First-principles data

Formula & Space group & Case & Functional & Remark & Result \\
\hline
BiPb2TaO6 & Pmm2 & - & PET-OMat-S (machine-learned potential) & - & volume 18 Å³ per atom \\
AsPZn$_3$ & No. 187 & - & GGA-PBEsol & - & ΔH$_f$ -0.1 eV per atom \\
CrF$_4$Mn & No. 65 & - & GGA-PBEsol & - & ΔH$_f$ -2.2 eV per atom \\
SnSi2O6 & C222 & on the lattice of GeSi2O6 & GGA-PBE & - & theoretical energy gap 3.3 eV \\
ordered AlTe$_{0.25}$Se$_{0.25}$S$_{0.5}$ & No. 156 & - & SevenNet-0+D3(BJ) (machine-learned potential) & - & elastic stiffness c44 6.64 GPa; Poisson's ratio (Voigt–Reuss–Hill average) 0.299 \\
InAlO3 & R3c & +4.5% biaxial strain in the (0001) plane & GGA-PBE & - & volume 11 Å³ per atom \\
ReSe4W & #187 & at 3 GPa & LDA & - & net magnetization 0.0 Bohr magnetons per atom \\
Cd$_3$SSe$_2$ & No. 8 & - & MACE-MPA-0 (machine-learned potential) & - & volume 29 Å³ per atom \\
TaZr & No. 221 & - & EAM (force field) & - & bulk modulus B$_0$ 149 GPa \\
F$_{10}$HfSn$_3$ & No. 47 & - & SevenNet-0 (machine-learned potential) & - & lowest optical phonon frequency at Γ (imaginary shown as negative) -197.7 1/cm \\
elemental sulfur & No. 152 & +1.5% biaxial strain parallel to (0001) & revPBE+D3 & - & theoretical E$_g$ (direct) 2.115 eV \\
CdPbSe$_2$ & No. 166 & - & LDA & without LO-TO splitting & maximum zone-center phonon frequency (no LO-TO splitting) 156 1/cm \\
MoReS$_2$Se$_2$ & No. 156 & - & GGA-PBE & - & average DOS within approximately ±0.4 eV of the Fermi level 0.459 states/eV per atom; spin polarization near the Fermi level 5.72 %; highest spin magnetic moment among all atomic sites 0.253 Bohr magnetons \\
Zr2Nb3C2N3 & I4mm & - & PET-MAD-S 1.6 (machine-learned potential) & - & ΔH$_f$ -1.2 eV per atom \\
Mg$_2$N$_2$Sr & No. 99 & -0.5% [100] uniaxial strain & GGA-PBEsol & - & lowest optical phonon frequency at Γ (imaginary shown as negative) 58.79 1/cm; relative permittivity ε$_r$ (electronic contribution, averaged over directions) 5.702; static refractive index n(0) averaged over directions 2.388 \\
S$_{10}$Ta$_3$V & No. 25 & - & MACE-MPA-0 (machine-learned potential) & - & volume 22 Å³ per atom \\
CuFeNiPd & No. 25 & - & GGA-PBEsol & - & theoretical energy gap 0.0 eV \\
C7Si5 & Cm & - & SevenNet-0 (machine-learned potential) & - & G$_H$ 98.62 GPa; Hill-averaged Young's modulus 249.1 GPa; Poisson's ratio (Voigt–Reuss–Hill average) 0.263; polycrystalline longitudinal sound velocity 9.766 km s⁻¹; transverse acoustic velocity v$_T$ in polycrystalline form 5.541 km s⁻¹; Debye temperature (elastic) 860.9 K \\
ordered PtNiGe$_{0.5}$Si$_{1.5}$ & No. 6 & +1% [100] uniaxial strain & GGA-PBEsol & - & longest Pt bond length in the first coordination shell 2.852 angstrom; average transverse strain -0.342 % \\
N$_6$Sc$_5$Y & No. 123 & - & vdW-DF-cx & - & volume 12 Å³ per atom \\
barium boride & No. 221 & - & PBE+D3(BJ) & - & lowest optical phonon frequency at Γ (imaginary shown as negative) 194.9 1/cm \\
In2GeSnO7 & Cm & - & HSE06@PBE & - & theoretical E$_g$ (direct) 3.442 eV \\
1T-titanium(IV) selenide & No. 164 & pressure: 3 GPa & GFN1-xTB (tight binding) & doubtful: it relaxed to a cell whose proportions differ from the given one's by over 8% & lowest optical phonon frequency at Γ (imaginary shown as negative) 132.7 1/cm \\
Rb2SeBr6 & Fm-3m & - & HSE06@PBE & - & theoretical energy gap 2.5 eV \\